- Ni2CuAg [F-43m]: r2SCAN+rVV10 net moment 0.22 μB/atom
- orthorhombic VZrO4 [Pmc2_1], fixed TiVO4 cell: HSEsol net moment 0.17 μB/atom
- tetragonal VCsO2 [P4/mmm]: PBE (remark: not the ground state) net moment 0.63 μB/atom
- orthorhombic NbVO4 [Cmmm], under uniaxial strain of -4.5% in the [100] direction, other dimensions fixed: PBE net moment 0.30 μB/atom
- monoclinic Ni2PtPd [P2/m], fixed CoPtNi2 cell: PBE net moment 0.49 μB/atom
- tetragonal CoCu2SiS4 [I-42m], (001) in-plane biaxial strain of -0.8%: optB88-vdW net moment 0.00 μB/atom
- C15 Co2Ti [Fd-3m]: PBE (remark: doubtful) net moment 0.41 μB/atom
- rhombohedral IrNiCa3O6 [R-3c]: r2SCAN net moment 0.09 μB/atom
- rhombohedral Fe2BiScO6 [R3], ferromagnetic configuration: LDA net moment 0.60 μB/atom
- tetragonal MnIrBa2O6 [I4/mmm]: PBE+U net moment 0.00 μB/atom
- FeCoF4 [Cmmm]: PBEsol+U net moment 0.17 μB/atom
- trigonal MnPt2Se3 [P-3m1], fixed Pt2HgSe3 cell: PBE net moment 0.79 μB/atom